Within hybrid DFT (HSE06), NiK₄O₄ [C2/m, no. 12] is found to have a K–neighbour distance averaged over the 4 closest atoms of 2.701 Å.